compound  symmetry  theory  remark  highest zone-center phonon [cm-1]
ZnCs2GeCl6  R3m  r2SCAN+rVV10  without LO-TO splitting  362
Na3NbO4  R3m  r²SCAN  without LO-TO splitting  787
Y2AsO3F3  P-1  r2SCAN+D4  without LO-TO splitting  763
UO2(SO4)  P31  r²SCAN  without LO-TO splitting  1234